Simulation summary

* Ba4Pd3 (I-43d), neutral V_Pd, 28-site supercell: HSE06 density of states within about 0.4 eV of the Fermi level 0.503 states/eV per atom
* chalcopyrite cadmium tin arsenide (I-42d), Zr_Sn, 12.5% Zr-doped: HSE06 calculated widest gap near the Fermi level 0.753 eV, calculated gap between filled and empty levels 0.753 eV; vs experiment: undoped CdSnAs2 (chalcopyrite, I-42d): band gap = 0.26 eV (298 K)
* (10-10)-oriented Bi2AsTe surface (R-3m), film thickness 3.9 Å: HSE06 (remark: doubtful: it includes the strain energy of another functional's geometry) surface energy 0.33 J/m²
* Ti3Co2Ga3 (P31m), neutral V_Co, 24-atom simulation cell, with respect to the elemental phases: vdW-DF2 (remark: doubtful: it includes the strain energy of another functional's geometry) formation energy 0.80 eV
* SrAs2O6 (P63/mcm): r²SCAN+D3(BJ) formation energy -1.98 eV per atom
* beta-CaB2H8 (P42/m), neutral V_Ca, 44-atom simulation cell, with respect to the elemental phases: LDA (remark: doubtful: it includes the strain energy of another functional's geometry) formation energy 9.19 eV
* Cu3SbTe4 (Pmn21), Sn_Sb, 1 of 4 replaced: LDA density of states within about 0.4 eV of the Fermi level 0.410 states/eV per atom
* TaCo4Cu (F-43m), neutral Co vacancy, 24-atom cell, from the pure elements: PET-OMat-S (machine-learned potential) formation energy 1.22 eV
* Ga2AlIn3N6 (P1): PBEsol volume 13.1 Å³ per atom
* (0001)-oriented Ca2Mg4Zn surface (R-3m), film thickness 22.2 Å: PBEsol+D3(BJ) work function 3.81 eV
* Hf7TiC6N2 (Cm), B_N (site 2 of 2), 1 of 4 replaced: r²SCAN+rVV10 density of states within about 0.4 eV of the Fermi level 0.140 states/eV per atom
* CaZnSn, thin film exposing the (001) face, with a thickness of about 8 Å, orientation given in the ordered crystal's own axes: HISS+SOC calculated band gap 0.00 eV